Task: estimate the r2SCAN with HSE06 band edges result for interstitial Cu in wurtzite BP (P63mc) (in the growth that favours it most).
Answer: ΔH_f (E_F = E_VBM + E_g/2) 4.42 eV

Task: estimate the r2SCAN with HSE06 band edges result for Y_Th in OSeTh (#129) (in the growth limit that most favours this defect).
Answer: ΔH_f (E_F = E_VBM + E_g/2) -0.06 eV

Q: What does r2SCAN with HSE06 band edges give for Al on Ti's site in rutile TiO2 (P42/mnm) (in the growth that favours it most) (remark: further charges may be stable)?
A: The ΔH_f (E_F = E_VBM + E_g/2) is 0.24 eV.

Task: estimate the r2SCAN with HSE06 band edges result for F on O's site in magnesite (MgCO3) (R-3c) (in the growth that favours it most).
Answer: ΔH_f (E_F = E_VBM + E_g/2) 2.52 eV

Q: What does r2SCAN with HSE06 band edges give for N_Si in N₂OSi₂ (#36) (in the growth limit that most favours this defect)?
A: The ΔH_f (E_F = E_VBM + E_g/2) is 10.38 eV.

Q: What does r2SCAN with HSE06 band edges give for F_O in pyrochlore Ge₂O₇Y₂ (at (0.42, 0.12, 0.12), Wyckoff 48f, defect E_form minimized over allowed chemical potentials) (remark: further charges may be stable)?
A: The ΔH_f (E_F = E_VBM + E_g/2) is 0.08 eV.

Task: estimate the r2SCAN with HSE06 band edges result for Pm_Sc in SSc₂Se₂ (#12) (2d position, fractional coordinates 0, 0.5, 0.5, optimal growth conditions for forming this defect).
Answer: ΔH_f (E_F = E_VBM + E_g/2) 0.33 eV

Task: estimate the r2SCAN with HSE06 band edges result for C on N's site in InGa7N8 (Cm) (site 2a at 0.69 0 0.0, in equilibrium with the phases into which the crystal would decompose) (remark: further charges may be stable).
Answer: ΔH_f (E_F = E_VBM + E_g/2) 2.96 eV

Task: estimate the r2SCAN with HSE06 band edges result for interstitial H in Sr3Ge2B6O16 (P-1) (in the growth that favours it most).
Answer: ΔH_f (E_F = E_VBM + E_g/2) 1.52 eV

Task: estimate the r2SCAN with HSE06 band edges result for Li_Zn in CuGaS₄Zn₂ (#121) (in the growth limit that most favours this defect).
Answer: ΔH_f (E_F = E_VBM + E_g/2) -0.12 eV

Q: What does r2SCAN with HSE06 band edges give for Mg_Zn in ordered Mg₀.₂₅Zn₀.₇₅Se (#121) (4d position, fractional coordinates 0, 0.5, 0.25, optimal growth conditions for forming this defect)?
A: The ΔH_f (E_F = E_VBM + E_g/2) is 0.01 eV.

Q: What does r2SCAN+rVV10 with HSE06 band edges give for F on S's site in Sb2S3 (P-1) (site 2i at 0.06 0.09 0.38, in the growth that favours it most)?
A: The ΔH_f (E_F = E_VBM + E_g/2) is 0.75 eV.